First-principles data

a free-standing (111) film of 5 cation layers cut from cubic (Fm-3m) HfO2, in-plane lattice relaxed, with areas as cut, bare, held to its symmetry | r2SCAN+rVV10 (remark: not checked against measurements; keeps its phase only while its symmetry is held) | mean nearest-neighbor cation–anion distance in cation layer 1 from the surface (two-face average): 2.165 Å | mean nearest-neighbor cation–anion distance in cation layer 2 from the surface (two-face average): 2.165 Å | mean nearest-neighbor cation–anion distance in cation layer 3 from the surface (two-face average): 2.169 Å